First-principles data

SevenNet-l3i5 (machine-learned potential) predicts that beta-Y2Si2O7 (C2/m) has a formation enthalpy of -3.22 eV per atom. DFT-PBEsol predicts that Al4P3As (Amm2) has a formation enthalpy of -0.53 eV per atom. DFT-HSE06 predicts that In3AlN4 (R3m) has a formation enthalpy of -0.22 eV per atom. DFT (LDA) gives CaMgIn$_2$ (Fm-3m) a formation enthalpy of -0.39 eV per atom.